We ran PBEsol on rescaled r2SCAN geometries on interstitial B in VSi2 in P6222 (most stable site, B next to 4 Si and 4 V, B taken from α-rhombohedral B) (remark: not checked against measurements) and found that its E_sol (no ZPE) is 1.34 eV.
We ran RPBE on rescaled r2SCAN geometries on a N_{i} center in silver in Fm-3m, #225 (most favorable position, N 6-fold coordinated by Ag, with respect to N in gaseous N2) (remark: the same calculation in r2SCAN missed its lab check on heats of solution) and found that its E_sol (no ZPE) is 3.52 eV and its solution energy with zero-point vibrational energy (ZPVE) evaluated at the r2SCAN level is 3.51 eV.
We ran RPBE on r2SCAN geometries on an Y_{Si} center in titanium disilicide in Cmcm, #63 (lowest-energy inequivalent site, rich limits bounded by the elemental phases or spontaneous vacancy formation, competing compounds not considered) (remark: not checked against measurements) and found that its solution energy of Y under Ti-rich conditions, relative to bulk Y is 1.37 eV and its solution energy of Y under Si-rich conditions, relative to bulk Y is 2.06 eV.
When interstitial N in RuO2 in P42/mnm (most stable site, N takes a site of O and pushes that atom out, N next to 1 O, host O displaced off the lattice sites, N taken from N2 gas) is calculated with PBEsol on rescaled r2SCAN geometries (remark: not checked against measurements; run without spin, though r2SCAN would give the crystal moments), the E_sol (no ZPE) is 3.60 eV and the solution energy with zero-point vibrational energy (ZPVE) evaluated at the r2SCAN level is 3.63 eV.